Computed values

DFT-r2SCAN run on AuRh2Te4 in C2/m finished: states at the Fermi level per eV per atom of its element (Au 5d) = 0.15, states at the Fermi level per eV per atom of its element (Rh 4d) = 0.28, states at the Fermi level per eV per atom of its element (Te 5s) = 0.019, states at the Fermi level per eV per atom of its element (Te 5p) = 0.41
DFT-r2SCAN run on Er2Ni12P7 in P-6 finished: states at the Fermi level per eV per atom of its element (Er 5d) = 0.39, states at the Fermi level per eV per atom of its element (Ni 3d) = 0.55, states at the Fermi level per eV per atom of its element (P 3p) = 0.28